Computed values

A periodically ordered alloy containing 1 Rh_Mo per 16 Mo lattice sites in Mo (Im-3m) (neutral Mo15Rh cell of symmetry Pm-3m) was studied in r2SCAN (remark: good to about 1 Å³), where its volume difference from the pure host crystal per rhodium atom equals -1.6 Å³.